Ruddlesden-Popper Ba2SnO4 in I4/mmm, at 3 GPa; TASK; me* 0.45 m₀
ordered Sr2Zn0.5Cd0.5Si2OS6 in P-4, No. 81, +2% axial strain in the [100] direction; r2SCAN; me* 0.39 m₀